Crystal, Symmetry, Functional, Remark, Result, lab value
Ni6O11V2, "P-3, no. 147", r2SCAN+U, -, computed least direct gap 3.07 eV, -
ordered Mg0.5Cd0.5O, "I41/amd, no. 141", hybrid DFT (HSE06), -, computed least direct gap 3.49 eV, -
Be3Te13Zn10, "R3, no. 146", hybrid DFT (HSE06), -, computed least direct gap 2.74 eV; computed band gap with spin-orbit coupling 2.43 eV, -
NO5P, "P212121, no. 19", r2SCAN+rVV10, -, computed least direct gap 3.46 eV, -
Bi2MoO6, "Cmce, no. 64", hybrid DFT (HSE06), -, computed least direct gap 1.18 eV, -
CrF8V, "P21/c, no. 14", r2SCAN+U+rVV10, -, computed least direct gap 1.64 eV, -
F12K2Rb2SiTi, "P-3m1, no. 164", hybrid DFT (HSE06), -, computed least direct gap 6.92 eV, -
Mg4O5Sr, "Immm, no. 71", DFT (r2SCAN), -, computed least direct gap 3.94 eV, -
Br6GaHo, "P-1, no. 2", r2SCAN+rVV10, 4f levels left out, computed least direct gap 3.55 eV, -
yttrium dioxymonocyanamide, "Immm, no. 71", hybrid DFT (HSE06), -, computed least direct gap 4.97 eV, -
MgVO2, Fd-3m, DFT (r2SCAN), -, computed least direct gap 1.90 eV, -
Mg2O3Zn, "P-3m1, no. 164", hybrid DFT (HSE06), -, computed least direct gap 5.08 eV, -
RbNaRuO4, Pnna, hybrid DFT (HSE06), -, computed least direct gap 2.33 eV, -
CuIn3O6, Ia-3, hybrid DFT (HSE06), -, computed least direct gap 2.23 eV, -
BaBeI6Na2, "Cmc21, no. 36", hybrid DFT (HSE06), -, computed least direct gap 4.42 eV; computed band gap with spin-orbit coupling 4.27 eV, -
lithium barium orthosilicate, "P63cm, no. 185", hybrid DFT (HSE06), -, computed least direct gap 6.31 eV; density 4.02 g/cm³; energy above competing phases -11 meV/atom, -
Bi2FeMoO7, "Cc, no. 9", hybrid DFT (HSE06), -, computed least direct gap 1.44 eV, -
Mg3ZnO4, Cm, hybrid DFT (HSE06), -, computed least direct gap 4.32 eV, -
BaBiCuF7, "Pna21, no. 33", DFT (r2SCAN), -, computed least direct gap 1.57 eV, -
CeN2P2Th2, "R-3m, no. 166", hybrid DFT (HSE06), -, computed least direct gap 1.68 eV, -
O6RuTiY, "P-31c, no. 163", hybrid DFT (HSE06), -, computed least direct gap 2.62 eV, -
Rh2O3(II)-type iron(III) oxide, -, r2SCAN+U, -, computed least direct gap 2.20 eV, "Fe2O3 (corundum, R-3c): smallest direct gap 2.58 eV (photoelectrochemical spectral response)"
ZnSO3·5H2O, "P1, no. 1", hybrid DFT (HSE06), -, computed least direct gap 6.32 eV, -
Mn2SiO6, Pbcn, hybrid DFT (HSE06), -, computed least direct gap 2.95 eV; density 5.07 g/cm³; energy above competing phases 107 meV/atom, -